Computed values

compound	case	theory	remark	result
amorphous InGaZnO4 of low density (5.24 g/cm³)	O atom (bonded to 1 In, 1 Ga and 1 Zn; 2.78 Å from the defect) at an O vacancy holding two H (charge +2; as one H on metal and a hydroxyl; the missing O was bonded to 2 Ga and 2 Zn; nearest metals Ga at 1.8 Å, Ga at 1.9 Å, Zn at 2.6 Å, Zn at 3.4 Å and Zn at 3.6 Å)	LAK on r2SCAN geometries	such values missed their lab check; a learned potential made the glass; includes a lasting rearrangement of the glass	quadrupole coupling C_Q of ¹⁷O -5.04 MHz
amorphous In-Ga-Zn oxide (In:Ga:Zn = 3:1:2)	O atom (bonded to 3 In and 1 Zn; 3.78 Å from the defect) at an O vacancy (charge 0; the missing O was bonded to 4 In; nearest metals In at 1.7 Å, In at 2.1 Å, In at 2.2 Å, In at 2.4 Å and Ga at 3.4 Å)	r2SCAN	such values missed their lab check; a learned potential made the glass; includes a lasting rearrangement of the glass	quadrupole coupling C_Q of ¹⁷O -2.20 MHz; field-gradient asymmetry η 0.68
non-crystalline In-Zn oxide of metal composition In:Zn = 1:2	O atom (bonded to 2 In and 1 Zn at 1.89 to 2.11 Å), no defects, quench #1	r2SCAN with semicore states	such values missed their lab check; a learned potential made the glass	quadrupole coupling C_Q of ¹⁷O 4.82 MHz
amorphous 2:1:1 indium-gallium-zinc oxide	O atom (neighbours Ga at 1.80 Å (which has 4 O), In at 2.05 Å (6 O), In at 2.16 Å (6 O); 2.2 Å from the defect) at an O vacancy (charge +2; the missing O was bonded to 1 In and 2 Ga; nearest metals Ga at 2.3 Å, In at 2.5 Å, Ga at 2.6 Å, In at 3.1 Å and In at 3.6 Å)	HSE06 on r2SCAN geometries	such values missed their lab check; a learned potential made the glass	quadrupole coupling C_Q of ¹⁷O 4.71 MHz; field-gradient asymmetry η 0.57